Calculated properties

When Ni3ZnTa2O9 (P3c1) is calculated with PBE+U, the lattice parameter a is 5.181 Å and the lattice parameter c is 14.22 Å.
When ordered W$_{0.5}$Mo$_{0.5}$Al$_5$ (P312) (uniaxial [1$\bar{1}$00] strain of +0.75%) is calculated with r2SCAN, the lattice parameter a is 4.891 Å, the lattice parameter c is 8.820 Å, the ρ is 5.018 g/cm^3, the average nearest-neighbor distance is 2.735 Å, the min. Al–1NN distance is 2.729 Å and the maximum first-shell bond length around aluminum is 2.867 Å.
We ran rev-vdW-DF2 on ordered MoS$_{1.5}$Te$_{0.5}$ (Pmn2$_1$) and found that its lattice parameter a is 3.252 Å, its lattice constant b is 13.14 Å, its lattice parameter c is 5.593 Å, its ρ is 5.774 g/cm^3 and its average nearest-neighbor distance is 2.461 Å.
We ran PBE on RhNi2Au2B2 (Pbam) and found that its lattice parameter a is 7.142 Å, its lattice constant b is 8.453 Å and its lattice parameter c is 2.873 Å.
When Zn₂HfSnO₆ (R3) (+0.5% uniaxial strain along [11-20]) is calculated with PBEsol, the lattice parameter a is 5.273 Å, the lattice parameter c is 14.16 Å, the ρ is 7.633 g/cm^3, the average nearest-neighbor distance is 2.000 Å, the min. Zn–1NN distance is 1.979 Å and the maximum first-shell bond length around zinc is 2.001 Å.
We ran PBE on Na$_2$SO (P31m) and found that its lattice parameter a is 7.178 Å, its lattice parameter c is 4.839 Å, its ρ is 2.169 g/cm^3 and its average nearest-neighbor distance is 2.057 Å.
When HfMgSi$_2$O$_7$ (C2) is calculated with PBE, the lattice parameter a is 6.564 Å, the lattice constant b is 8.493 Å, the lattice parameter c is 4.759 Å, the ρ is 4.780 g/cm^3, the average nearest-neighbor distance is 1.717 Å and the cell angle beta (conventional cell) is 103.7 degrees.
When AlNb$_6$SiC$_4$ (P$\bar{6}$m2) is calculated with PBEsol, the lattice parameter a is 3.106 Å, the lattice parameter c is 18.62 Å, the ρ is 7.050 g/cm^3, the average nearest-neighbor distance is 2.281 Å, the min. C–1NN distance is 2.164 Å and the maximum first-shell bond length around carbon is 2.227 Å.
We ran r2SCAN on Cs2NaScCl6 (P4/mmm) (at 8 GPa) and found that its lattice parameter a is 6.942 Å, its lattice parameter c is 4.942 Å, its ρ is 3.809 g/cm^3, its average nearest-neighbor distance is 2.626 Å and its ⟨d$_{NN}$⟩ (Sc site, 6-fold coordination) is 2.411 Å.
We ran PBEsol on Si3CGe2 (Imm2) (+3% biaxial strain in the (001) plane) and found that its lattice parameter a is 3.707 Å, its lattice constant b is 11.27 Å, its lattice parameter c is 5.032 Å, its ρ is 3.816 g/cm^3, its average nearest-neighbor distance is 2.097 Å and its min. C–1NN distance is 1.916 Å.
When ZrSi2O6 (C222) is calculated with PBE, the lattice parameter a is 5.211 Å, the lattice constant b is 9.974 Å, the lattice parameter c is 6.042 Å, the ρ is 2.574 g/cm^3 and the average nearest-neighbor distance is 1.667 Å.
We ran rVV10 on MgGe$_2$TiO$_5$ (P3m1) (pressure: 0.5 GPa) and found that its lattice parameter a is 3.130 Å, its lattice parameter c is 14.96 Å, its ρ is 3.890 g/cm^3, its average nearest-neighbor distance is 1.991 Å and its ⟨d$_{NN}$⟩ (Ti site, 6-fold coordination) is 2.029 Å.
When MoW$_2$O$_9$ (Cmmm) (uniaxial [100] strain of +1%) is calculated with PBE, the lattice parameter a is 7.534 Å, the lattice constant b is 12.86 Å, the lattice parameter c is 3.828 Å, the ρ is 5.441 g/cm^3, the average nearest-neighbor distance is 1.918 Å and the min. Mo–1NN distance is 1.914 Å.
When ordered In$_{0.25}$Al$_{0.75}$P$_{0.25}$As$_{0.75}$ (R3m) is calculated with PBE, the lattice parameter a is 4.090 Å, the lattice parameter c is 80.28 Å, the ρ is 3.868 g/cm^3 and the average nearest-neighbor distance is 2.475 Å.
When Ag3CuNi2Sn2 (Pm) is calculated with PBEsol, the lattice parameter a is 6.664 Å, the lattice constant b is 4.257 Å, the lattice parameter c is 8.745 Å, the ρ is 9.934 g/cm^3, the average nearest-neighbor distance is 2.626 Å and the cell angle beta (conventional cell) is 90.79 degrees.
When GaAlAsP (Cm) (+3% uniaxial strain along [100]) is calculated with r2SCAN, the lattice parameter a is 7.026 Å, the lattice constant b is 11.71 Å, the lattice parameter c is 6.836 Å, the ρ is 3.835 g/cm^3, the average nearest-neighbor distance is 2.399 Å and the min. Ga–1NN distance is 2.392 Å.